Simulation summary

r2SCAN+SOC run on D019 Ti3In in P63/mmc, Ta substituting for In, 1 in 6 finished: ΔE_sub = 1.11 eV